First-principles data

SevenNet-0 (machine-learned potential) gives Sb<sub>3</sub>Ga<sub>2</sub>P<sub>2</sub>As<sub>3</sub> (space group Cm) (remark: doubtful: it relaxed to a cell whose proportions differ from the given one's by over 8%; without LO-TO splitting) a highest optical phonon frequency at Γ of 321 cm-1. LDA predicts that LaV2Si2C (space group P4/mmm) (+2.4% shear strain between [100] and [001]) has a DOS within ~0.2 eV of E<sub>F</sub> of 0.624 states/eV per atom. PBEsol predicts that Au9AlSn2 (space group P4/mmm) has a ΔE<sub>f</sub> of -0.10 eV per atom. r2SCAN gives V<sub>4</sub>Ta<sub>3</sub>Hf (space group P4/mmm) a calculated density of 11.86 g/cm³, an average nearest-neighbor distance of 2.739 Å, a unit-cell parameter a of 4.508 Å, a lattice parameter c of 6.373 Å and a ⟨d<sub>NN</sub>⟩ (V site, 8-fold coordination) of 2.761 Å. r2SCAN gives ZnAgCr<sub>4</sub>Te<sub>8</sub> (space group F-43m) a total magnetic moment per atom of 0.82 μB/atom. LDA gives C<sub>2</sub>H<sub>7</sub>N<sub>3</sub>O<sub>2</sub> (space group P-1) a computed minimum direct energy gap of 3.638 eV. HSE06 gives Mo<sub>4</sub>Ti (space group I4/m) (remark: doubtful: it includes the strain energy of another functional's geometry) a ΔE<sub>f</sub> of -0.10 eV per atom. PBEsol predicts that Ni<sub>5</sub>Co<sub>4</sub> (space group I4/mmm) has a volume of 10.4 Å³ per atom. r2SCAN+rVV10 gives B<sub>2</sub>PN (space group Pm) a calculated density of 2.211 g/cm³, an average nearest-neighbor distance of 1.554 Å, a unit-cell parameter a of 5.712 Å, a lattice parameter b of 7.030 Å, a lattice parameter c of 5.714 Å and a lattice angle β of the conventional cell of 119.3 degrees. SCAN+rVV10 predicts that MnSrSb<sub>2</sub> (space group P4/nmm) has a volume of 27.6 Å³ per atom. rev-vdW-DF2 predicts that PtSnTe<sub>4</sub> (space group C2/m) has a ΔE<sub>f</sub> of -0.24 eV per atom. evGW0@r2SCAN predicts that AlCsS<sub>2</sub> (space group C2/c) (-2.25% uniaxial strain along [010]) has a computed energy gap of 5.67 eV. BLYP+D3 gives 3R-silver indium oxide (+2.4% shear strain between [11-20] and [0001]) (remark: doubtful) a hole eff. mass (directional harmonic avg.) of 1.260 m0. HSE03 predicts that Cu<sub>2</sub>Pt<sub>4</sub>Se<sub>3</sub>S<sub>3</sub> (space group P3m1) (on the lattice of Pt4Ag2Se3S3) (remark: doubtful) has a computed minimum direct energy gap of 0.719 eV. rVV10 predicts that C<sub>2</sub>H<sub>6</sub>Se<sub>6</sub> (space group P2<sub>1</sub>/c) (at 6 GPa) has a computed energy gap of 0.00 eV. r2SCAN predicts that GaAu<sub>2</sub>Mg (space group Fm-3m) has a calculated density of 11.91 g/cm³, an average nearest-neighbor distance of 2.806 Å, a unit-cell parameter a of 6.480 Å and a ⟨d<sub>NN</sub>⟩ (Au site, 8-fold coordination) of 2.806 Å.